Simulation summary

the third intermediate in the aqueous cleavage of the Si-N bond of SiF2-NH in the ring SiF2NH(SiH2NH) (a cluster model of silicon nitride) by H3PO4, 3 further explicit waters, etchant at 1 mol/L, associative path; at this point: adduct
functional: B3LYP-D4/C-PCM
d(Si–N) for the bond to the leaving group: 2.112 Å
length of the new Si-O bond: 1.617 Å
angle between the newly formed bond and the leaving-group bond: 93 °

decomposition of adsorbed SiH3N(CH3)2 to adsorbed SiH2N(CH3)2 and adsorbed H on silicon-terminated C54 TiSi2(111) with 8.8 preadsorbed bromine atoms per square nanometer, 1.36 nm² of surface per periodic cell
functional: r2SCAN+rVV10//rev-vdW-DF2
remark: the same calculation in rev-vdW-DF2 missed its lab check on clean surfaces' barriers; the layer has a lower arrangement that the search missed; the surface itself rearranges; the search may have missed a lower arrangement of the layer; may include a further rebuilding of the surface; the layer is metastable
apparent activation energy relative to the gas-phase reactant: 1.07 eV

hydroxylated monoclinic HfO2(001), with 7.6 bridging OH per nm², then modified (OH replaced by F: 5.7 per nm²), recoil ejection of Hf from the surface, kick along the outward normal to the Hf atom, which has 4 Hf-O and 2 Hf-F bonds to the surface and lies 1.16 Å below the highest atom, 1.06 nm² cell at 0 K, one trajectory after a recoil of 21.52 eV, the departing fragment being the kicked atoms with any ligands that hung on them, less any that have broken away
functional: r2SCAN molecular dynamics
remark: may be off, as the trajectory didn't conserve energy well
Δz(t = 110.8 fs) of the outgoing fragment: 3.53 Å
Δz(t = 136.04 fs) of the outgoing fragment: 4.01 Å
Δz(t = 166 fs) of the outgoing fragment: 4.50 Å
Δz(t = 191.5 fs) of the outgoing fragment: 5.00 Å
Δz(t = 221.5 fs) of the outgoing fragment: 5.51 Å
Δz(t = 253 fs) of the outgoing fragment: 6.02 Å

GaN, potassium atom occupying a gallium lattice site (K_Ga), charge +1, spin 3/2, about Cs symmetry, nucleus: K with 5 N at 2.36 to 3.20 Å, part of the defect, 2.36 Å from the atom with the most spin
functional: HSE
remark: a state with opposed spins is lower; the ground state is unsure; the isotropic part lacks core polarization
³⁹K isotropic hyperfine parameter a: 17.9 MHz
b for ³⁹K (A∥ = a + 2b): -1.48 MHz

iodine-doped CdTe (F-43m) with a dopant concentration of 2.3×10²⁰ atoms/cm³ (1.56% of the tellurium replaced), regular array of uncharged dopant atoms, r2SCAN+rVV10-optimized cell of the undoped host, spin-orbit effects omitted
functional: r²SCAN
remark: not checked against measurements
impurity potential seen by electrons 0.82 eV from EC at a crystal momentum transfer of 0.42 Å⁻¹ (rms matrix element × V_cell): 68 eV Å³

wurtzite AlN (P63mc), W on Al's site, charge +2, 1 unpaired electron, no free-carrier scattering, averaged over directions
functional: PBEsol (partly with r2SCAN force constants) + T-matrix and Boltzmann transport
remark: the same calculation in r2SCAN missed its lab check on dopants that give free carriers; the defect's scattering is probably a little low; leaves out scattering by the defect's spin or reorientation; from a small supercell, whose images affect the defect strongly; the force constants are rough; sensitive to a small gap between the defect's levels
κ_lat(300 K) at a defect concentration of 1×10¹⁷ cm⁻³: 309 W/(m K)
lattice thermal conductivity at 300 K for a defect concentration of 1 × 10¹⁸ cm⁻³: 286 W/(m K)
lattice thermal conductivity κl (300 K, 1e19 defects/cm³): 210 W/(m K)
lattice thermal conductivity at 300 K for a defect concentration of 1 × 10²⁰ cm⁻³: 85.6 W/(m K)

BiSbTe3 (P2/m, no. 10), cobalt atom occupying an antimony lattice site (Co_Sb), ordered phase of the alloy
functional: r2SCAN+rVV10 with HSE06 band edges
remark: an unsure finite-size correction; a charge may not be stable; this method missed its lab check on levels
ZPL for capture of a valence-band hole (initial charge state -2): 0.42 eV
relaxation energy for hole capture in charge state -2: 0.09 eV
emission linewidth at 300 K for hole capture by the -2 charge state: 0.16 eV

diamond (C), substitutional cobalt (Co_C), charge -2, spin 3/2, about Td symmetry, nucleus: Co with 4 C at 1.78 Å, part of the defect and with the most spin
functional: DD-PBE0 on HSE06 geometries
remark: transition-metal guests' couplings missed their lab check; the orbital term is left out, and may be large
⁵⁹Co isotropic hyperfine parameter a: -51.8 MHz
axial part (A∥ − A_iso)/2 of the ⁵⁹Co hyperfine coupling: 0.00 MHz

reaction SiHCl3* → SiCl3* + H* on Si-terminated MnP-type RhSi(011) (axes b < a < c) precovered with 3.8 CH2CHCH2 per nm², 1.58 nm² of surface per periodic cell
functional: harmonic transition-state theory on rev-vdW-DF2
remark: this method missed its lab check on clean surfaces' barriers; the layer has a lower arrangement that the search missed; the layer rearranges into a higher form than its reference, and a lower one may exist; may be too fast, as any rise to the separated fragments isn't counted; further bonds break past the saddle
log10 k_fwd (s⁻¹) at 200 °C: 6.3
log10 k_fwd (s⁻¹) at 300 °C: 7.3
log10 k_fwd (s⁻¹) at 400 °C: 7.9

bare beta-Ga2O3(010), reaction GaCl3(CH3CN)* + CH3CN(g) → GaCl3(CH3CN)2* at a top Ga atom (originally bonded to 3 O), simulation cell with a 1.37 nm² cross-section parallel to the surface
functional: ωB97M-V//r2SCAN+rVV10
remark: not checked against measurements; a state may be metastable; the surface is metastable, as it has a lower form
ΔE_rxn for the ligand-uptake step: -0.70 eV

amorphous Ga-Zn oxide (Ga:Zn = 5:1), Zn atom (bonded to 5 O; 3.35 Å from the defect) at interstitial H (charge -1; as H on metal; nearest metals Ga at 1.5 Å, Ga at 2.7 Å, Ga at 2.8 Å, Ga at 3.2 Å and Zn at 3.4 Å)
functional: r²SCAN
remark: such values missed their lab check; a learned potential made the glass; usually not the lowest form at this charge
zinc-67 quadrupolar coupling C_Q: 19.5 MHz
asymmetry parameter η of the electric field gradient tensor: 0.83

V_As near the interface of coherently strained Al0.25Ga0.75As on GaAs(001), 9.2 Å inside the GaAs layer from interface no. 1, 4-fold Ga coordination
functional: r²SCAN
remark: one site in one model; the same calculation in HSE06 missed its lab check
(+1/-1) charge transition level above the VBM of GaAs: 0.45 eV

β-Si3N4(0001) surface with 6.0 Cl atoms and 6.0 NH groups per nm², etch step (*N)2(*NH)SiCl + H2O(g) → (*N)2SiCl(OH)···*NH2 (H2O adding across the Si-N back bond (to *NH)), computational cell spanning 1.50 nm² in the surface plane
functional: HSE06-D3(BJ)//r2SCAN+rVV10
remark: one edge is a state of the slab's back
calculated initial thin-slab band gap including surface states: 4.97 eV
HOMO level of the slab before the etch step (E_vac = 0): -7.06 eV
vacuum-aligned LUMO level of the starting slab: -2.09 eV
calculated electronic gap of the thin slab model at the TS geometry, counting surface states: 4.97 eV

monoclinic ZrO2 (P2_1/c, no. 14), defect pair of a gallium atom occupying a zirconium lattice site and a carbon atom occupying an oxygen lattice site (Ga_Zr–C_O), charge +3, on the O site with 3 Zr at 2.05 to 2.16 Å, atom: O with 1 C at 1.28 Å and 2 Zr at 2.17 to 2.43 Å, 1.3 Å from the defect
functional: r²SCAN
ground-state q_Bader(O): -1.29 e
Bader charge difference Δq of O (defective minus pristine crystal): 0.01 e

amorphous GeO2, one H2O molecule
functional: PBE0-D3(BJ) on r2SCAN+rVV10 geometries
remark: not checked against measurements; a learned potential made the glass
E_sol (most stable site, vs. free gas, < 0 if bound, median of 5 cells): -0.77 eV

gas-phase reaction of MoOCl4 with CH3C(O)OH giving MoO(CH3C(O)O)Cl3 and HCl
functional: transition-state theory with Eckart tunneling on PW6B95-D3(BJ)//ωB97X-D3(BJ)
remark: the same calculation in ωB97M-V missed its lab check on rates; overstated, as the saddle lies below the reactants
log10 k at 100 °C (high-pressure limit, k in cm³ molecule⁻¹ s⁻¹): -13.6
log10 k at 200 °C (high-pressure limit, k in cm³ molecule⁻¹ s⁻¹): -13.8
log10 k at 300 °C (high-pressure limit, k in cm³ molecule⁻¹ s⁻¹): -13.9
log10 k at 400 °C (high-pressure limit, k in cm³ molecule⁻¹ s⁻¹): -14.0